We ran r2SCAN meta-GGA on an O atom (bonded to 2 In, 1 Ga and 1 Zn; 3.49 Å from the defect) at an O vacancy holding one H (charge +1; as H on metal; the missing O was bonded to 3 In and 1 Ga; nearest metals Ga at 1.9 Å, In at 2.2 Å, In at 2.4 Å, In at 2.6 Å and Zn at 3.3 Å) in a-InGaZnO4 (low density, 5.53 g/cc) (remark: such values missed their lab check; a learned potential made the glass; includes a lasting rearrangement of the glass) and found that its ¹⁷O quadrupole coupling C_Q (eQV_zz/h) is 1.95 MHz and its ηQ is 0.82.